{"formula": "aqueous cleavage of the Sn-O bond of Sn(CH3)(OH)2-OSn(OH)2CH3 (a cluster model of a tin-oxo resist) by oxalic acid", "case": "3 additional explicit H₂O, etchant at 1 mol L⁻¹, path starting with binding of the new group at the metal center", "xc": "ωB97M-V/SMD//B3LYP-D4", "remark": "this method missed its lab check; the metal has fewer neighbors than in many solids, so may react far more easily than its film; the metal may hold too few waters; ωB97M-V's barriers on metals are below measured ones; forms with a further bridge, which can be much lower, were left out", "gas-phase electronic part of the Gibbs energy barrier at 25 °C [kJ/mol]": 70.0, "continuum solvation part of the Gibbs energy barrier at 25 °C [kJ/mol]": -44.3, "zero-point part of the Gibbs energy barrier at 25 °C [kJ/mol]": 2.7, "thermal enthalpy part of the Gibbs energy barrier at 25 °C [kJ/mol]": -3.0, "entropic (-TΔS) part of the Gibbs energy barrier at 25 °C [kJ/mol]": 6.7}
{"formula": "the aqueous cleavage of the Ge-O bond of Ge(OH)F2-OGe(OH)3 (a cluster model of GeO2) by HF with H3O⁺", "case": "3 further explicit waters, etchant at 1 mol/L, its parts already together, associative path", "xc": "ωB97M-V/SMD//B3LYP-D4", "remark": "this method missed its lab check", "gas-phase electronic part of the Gibbs energy barrier at 25 °C [kJ/mol]": 57.9, "continuum solvation part of the Gibbs energy barrier at 25 °C [kJ/mol]": -19.1, "zero-point part of the Gibbs energy barrier at 25 °C [kJ/mol]": 2.0, "thermal enthalpy part of the Gibbs energy barrier at 25 °C [kJ/mol]": -3.1, "entropic (-TΔS) part of the Gibbs energy barrier at 25 °C [kJ/mol]": 5.0}
{"formula": "aqueous-phase rupture of the Si–O linkage in SiF3-OSi(OH)3, a cluster mimicking SiO2, by OH⁻ in the presence of N(CH3)4⁺", "case": "with 3 extra water molecules treated explicitly, 1 mol L⁻¹ preassembled etchant, via an associative pathway", "xc": "ωB97M-V/SMD//B3LYP-D4", "remark": "this method missed its lab check", "gas-phase electronic part of the Gibbs energy barrier at 25 °C [kJ/mol]": 174.9, "continuum solvation part of the Gibbs energy barrier at 25 °C [kJ/mol]": -105.9, "zero-point part of the Gibbs energy barrier at 25 °C [kJ/mol]": -8.1, "thermal enthalpy part of the Gibbs energy barrier at 25 °C [kJ/mol]": -7.7, "entropic (-TΔS) part of the Gibbs energy barrier at 25 °C [kJ/mol]": 16.1}
{"formula": "aqueous cleavage of the Si-N bond of Si(NHSiH3)3-NH2 (a cluster model of silicon nitride) by water (helped by NH4⁺)", "case": "microsolvated by 3 extra waters, 1 mol/L etchant, associative route", "xc": "ωB97M-V/SMD//B3LYP-D4", "remark": "this method missed its lab check; the vibrations don't confirm a saddle; ωB97M-V's Si-N barriers are far below those from measured etch rates", "gas-phase electronic part of the Gibbs energy barrier at 25 °C [kJ/mol]": -54.3, "continuum solvation part of the Gibbs energy barrier at 25 °C [kJ/mol]": 39.9, "zero-point part of the Gibbs energy barrier at 25 °C [kJ/mol]": 12.7, "thermal enthalpy part of the Gibbs energy barrier at 25 °C [kJ/mol]": -2.3, "entropic (-TΔS) part of the Gibbs energy barrier at 25 °C [kJ/mol]": 60.4}